Simulation summary

Q: What does GGA-PBEsol give for neutral Gaᵢ in rhombohedral InGaNAs (R3m) (28-atom supercell, -1% in-plane biaxial strain, (0001)-oriented in the ordered crystal's frame)?
A: The density of states within about 0.4 eV of the Fermi level is 0.117 states/eV per atom.

Q: What does HSE give for h-MgO (P6₃/mmc)?
A: The computed band gap is 4.87 eV.
Experiment gives MgO (Fm-3m) a band gap of 7.7 eV (approximate).

Q: What does HSE06@PBE give for a (0 0 1)-oriented monoclinic ordered Ge₀.₅Si₀.₅O₂ surface (P2₁) (film 7.0 angstroms in thickness)?
A: The electron affinity is 4.82 eV.

Task: estimate the PBE+D3 result for a (1 1 0)-oriented fluorite-type Al₂Cu surface (film 12.3 angstroms in thickness) (remark: doubtful: it includes the strain energy of another functional's geometry).
Answer: surface energy 1.59 J/m2

Q: What does PW91 give for a (1 0 0)-oriented tetragonal ZrO₂ surface (P4₂/nmc) (film 5.4 angstroms in thickness)?
A: The electron affinity is 2.05 eV.
Experiment gives ZrO2 (phase not stated) an electron affinity of 2.07 eV.

Task: estimate the GGA-PBEsol result for the (010) surface of W2Mo (Fmmm) (4.5 Å film).
Answer: mean distance to the nearest neighbour 2.570 Å, distance between the film's outermost nuclei 2.041 Å and shortest distance between two atoms 2.557 Å

Q: What does optB88-vdW give for orthorhombic TiWSi₄ (F222)?
A: The density of states within about 0.2 eV of the Fermi level is 0.328 states/eV per atom.

Task: estimate the WC result for a (1 0 1)-oriented tetragonal SrNi₂Ge₂ surface (I4/mmm) (film 11.5 angstroms in thickness) (remark: doubtful: it includes the strain energy of another functional's geometry).
Answer: surface energy 1.17 J/m2